Simulation summary

| formula | symmetry | system | theory | remark | result | expt. |
|---|---|---|---|---|---|---|
| HfSSe | - | sheet | DFT-PBEsol | - | lattice constant a 3.655 Å; height between the outermost atoms 3.019 Å | - |
| Ca1 F2 Na2 O1 | #123 | neutral Na monovacancy (V$_{Na}$), 24 atoms per supercell, pure elements as reference | DFT-PBEsol | doubtful: it includes the strain energy of another functional's geometry | formation energy 3.17 eV | - |
| Cd4 Mg2 S1 Se5 | #156 | - | PET-OMAD-S (machine-learned potential) | - | bulk modulus 50 GPa | - |
| galena (PbS) | #225 | (001)-oriented surface, 12.0 Å slab | DFT-HSE06 | - | ionization potential 4.90 eV | PbS (Fm-3m): ionisation energy 5 eV (photoemission threshold) |
| Se4 Sn1 Zr1 | - | neutral Sn monovacancy (V$_{Sn}$) in a sheet, 36 atoms per supercell, pure elements as reference | PW91 | doubtful: it includes the strain energy of another functional's geometry | formation energy 2.89 eV | - |
| (100) ordered Sc$_{0.75}$In$_{0.25}$N surface | #139 | 6.8 Å slab | DFT-r2SCAN | - | ionization potential 4.08 eV | - |
| (110) 3C-SiC surface | #216 | H-terminated 4.6 Å slab | PBE+D3(BJ) | - | ionization potential 5.24 eV | - |
| FeSi-type PtAl | - | Al-site Pb (Pb$_{Al}$), site fraction 1/16 | DFT-PBEsol | - | density of states within about 0.4 eV of the Fermi level 0.135 states/eV per atom | - |
| BiInI2Br4 | P1 | sheet, 1 layer | rVV10 | - | ionization potential 6.79 eV | - |
| MgCd3 | Pm-3m | (111) surface, 10.3 Å film | DFT-PBEsol | doubtful: it includes the strain energy of another functional's geometry | surface energy 0.60 J/m² | - |
| Al2 As1 In1 Sb2 | #156 | Sb-site S (S$_{Sb}$) (next to 4 Al), site fraction 1/8 | DFT-PBEsol | doubtful | net spin moment of the cell 0.185 μB; largest spin moment on one atom 0.009 μB | - |
| Ga5 In1 N6 | #8 | N-site C (C$_{N}$) (site 1 of 6), site fraction 1/18 | DFT-PBE | - | calculated widest gap near the Fermi level 0.464 eV; calculated gap between filled and empty levels 0.118 eV | - |